DFT results

| crystal | space group | system | method | remark | result |
|---|---|---|---|---|---|
| Hf-substituted Al0.67Sc0.33N in the rocksalt structure (cation-site occupancy: 6.25% Hf, 2.08% compensating vacancies) | - | zero external stress, random alloy modelled by one Al28Sc16Hf3N48 SQS | r2SCAN meta-GGA | not checked against measurements | a-axis lattice constant 4.262 Å |
| monoclinic HfO2 | P21/c | Ir on Hf's site, net spin 0 μB at charge -1 and 1 μB at charge -2 | HISS + one-dimensional multiphonon theory with HSE06 coupling | a lower electronic state was found; one charge is never the lowest (negative U); one vibration describes it poorly; from an extrapolated curve; such values missed their lab check badly, and real capture can be far faster | σn(T = 300 K) for direct multiphonon capture of an electron at a defect of charge -1 5.6e-20 cm² |
| SiI2OCH(CH2N(CH3)2)(CH3)* → SiIOCH(CH2N(CH3)2)(CH3)* + I* on the Si-terminated NiSi2(111) surface | - | - | harmonic transition-state theory on RPBE//rev-vdW-DF2 | - | log10 of the rate constant of the forward reaction in s⁻¹ at 200 °C 6.5; log10 of the rate constant of the forward reaction in s⁻¹ at 300 °C 7.6; log10 of the rate constant of the forward reaction in s⁻¹ at 400 °C 8.4; 300 °C reverse rate constant per site at unit coverages, log10(k/s⁻¹) 6.6 |
| GaAs (001) (beta2(2x4) reconstruction, otherwise clean) | - | reaction CH3* + H* → CH4(g) (recombinative desorption) at a threefold atom at the trench's edge and the dimer atom that it bears (Ga-CH3 and As-H), lateral cell area of 2.55 nm² | r²SCAN+rVV10 | this method missed its lab check on barriers; a higher saddle may lie on the way; the surface rearranged as it relaxed | forward activation energy 1.74 eV; reverse activation barrier measured from the adsorbed final state 1.92 eV |
| antiparallel bilayer of WS2 on MoS2 sliding from AbA BaB to AbA CbC stacking | - | stacking notation starts at the bottom, capitals mark anions, common in-plane lattice imposed on the layers | DFT-LDA | not checked against measurements | interlayer τ_max (sliding from AbA BaB) 783 MPa |
| sinoite (N2OSi2) | - | Al–H defect pair (Al_Si–H_i), charge -1, spin 1/2, about C1 symmetry, nucleus: O with 2 Si at 1.61 to 1.63 Å, 2.46 Å from the atom with the most spin | HSE06 hybrid DFT | this charge is never the stable one | site-projected net spin of p character (PAW sphere) 0.015 electrons |
| reaction Si(OH)3-OAl(OH)2(H2O) + HF (aqueous Si–O cleavage, Al silicate cluster model) | - | 3 added explicit waters, c(etchant) = 1 mol/L, along the associative path | ωB97M-V/SMD//B3LYP-D4 | this method missed its lab check; the change with temperature is unreliable; the metal has fewer neighbors than in many solids, so may react far more easily than its film; the metal may hold too few waters; forms with a further bridge, which can be much lower, were left out | Gibbs free energy of activation ΔG‡ at 80 °C for the greatest climb from the reactants or any previously reached minimum 61.2 kJ/mol; decadic logarithm of the Eyring–Polanyi rate per bond in s⁻¹ at 80 °C with etchant at 1 mol dm⁻³ 3.8 |
| gaseous MoCl3(NH2)⁻ | - | quartet, anion of: amidotrichloromolybdenum | PBE0-D3(BJ)//ωB97X-D3(BJ) | the doublet is spin-contaminated, so the true gap may differ much | electronic energy difference E(doublet) − E(quartet) 0.59 eV |
| EI fragmentation Ir(C2H4)2 + e⁻ → [C2H4]⁺ + Ir(C2H4) + 2e⁻ (gas phase) | - | - | B2GP-PLYP-D3(BJ)//ωB97X-D3(BJ) | not checked against measurements | thermodynamic threshold energy at 0 K 12.58 eV |
| Sc + Ru system (two neutral atoms in free space) | - | zero of energy at infinitely separated atoms, lowest electronic state obtained | scalar-relativistic Hartree-Fock | not checked against measurements | interatomic potential energy U(r) at r = 0.25 Å 9610.7 eV; interatomic potential energy U(r) at r = 0.3 Å 6415.4 eV; interatomic potential energy U(r) at r = 0.35 Å 4320.6 eV; interatomic potential energy U(r) at r = 0.4 Å 3005.8 eV; interatomic potential energy U(r) at r = 0.45 Å 2164.2 eV; interatomic potential energy U(r) at r = 0.5 Å 1595.1 eV |
| O vacancy near the Al2O3/As-terminated In0.5Ga0.5As(001) interface | - | 2.8 Å into the amorphous Al2O3 from interface 1, the upper As-terminated (001) face of In0.5Ga0.5As against Al2O3, total charge +1, reaction: H in the O vacancy → the vacancy + H on a nearby anion | r2SCAN meta-GGA | one path at one site in one model; only H's modes are counted; not checked against measurements | change in forward barrier height due to zero-point energy, for hydrogen -0.084 eV; ZPE correction to the forward barrier (D) -0.059 eV; change in reverse barrier height due to zero-point energy, H case -0.129 eV; ZPE(transition state) − ZPE(final state) for deuterium -0.091 eV; zero-point energy of the products minus that of the reactants, with hydrogen 0.044 eV; difference in zero-point energy between products and reactants, with deuterium 0.031 eV |
| cubic Ir | #225 | free-standing (100) nanofilm (thickness 1.73 nm), at 300 K, for charge transport in the [001] direction in a slab of 9 atomic planes | PBEsol + non-self-consistent spin-orbit coupling on rescaled r²SCAN geometries | not checked against measurements | ballistic Landauer conductance per unit width at μ − EF = -0.2 eV 33.1 G₀/nm; ballistic Landauer conductance per unit width at μ − EF = -0.1 eV 33.4 G₀/nm; ballistic Landauer conductance per unit width at μ − EF = +0.1 eV 33.7 G₀/nm; ballistic Landauer conductance per unit width at μ − EF = +0.2 eV 34.8 G₀/nm |
| amorphous SiO2 after drying, with 1.4 free OH/nm² and exposed, strained Si centers | - | O atom (in C2F3O2; bonded to C) of reacted CF3COOH (split into C2F3O2 (on Si) and H (on O)), surface coverage 0.69 nm⁻² | r²SCAN+rVV10 | one small patch, and a learned potential made the glass; the surface is metastable, as it has a lower form; other products may be lower | O-C bond distance 1.20 Å; Δz above the uppermost heavy atom of the adsorbate-free surface 0.4 Å |
| the gas-phase reaction Ge(vinyl)4 → Ge(vinyl)3 + vinyl | - | - | ωB97M-V//PBE0-D3(BJ) | not checked against measurements | bond strength as the dissociation enthalpy at T = 298 K 358.1 kJ/mol; G(products) − G(reactants) at 298 K and 1 bar 304 kJ/mol; G(products) − G(reactants) at 500 K and 1 bar 267 kJ/mol; G(products) − G(reactants) at 700 K and 1 bar 229 kJ/mol |
| Sr and Ge co-doped wurtzite AlN (8.33% and 8.33% of cation sites, respectively) | - | stress-free, Al40Sr4Ge4N48 SQS supercell, one configuration, monodomain | DFT-LDA | not checked against measurements | second-order elastic constant C11 325 GPa; second-order elastic constant C12 130 GPa; second-order elastic constant C13 111 GPa; second-order elastic constant C33 323 GPa; second-order elastic constant C44 92 GPa |
| clean amorphous InGaZnO4 surface | - | Ga atom (in C2H6Ga; bonded to 2 C, and to 2 O of the surface) of reacted GaMe3 (split into C2H6Ga (on O) and CH3 (on Ga)), surface coverage 0.86 nm⁻² | HSE06 ΔSCF on r²SCAN+rVV10 geometries | not checked against measurements; one small patch, and a learned potential made the glass; other products may be lower | Ga 2p3/2 XPS chemical shift vs. Ga bonded to 3 C in gas-phase TMGa -0.06 eV |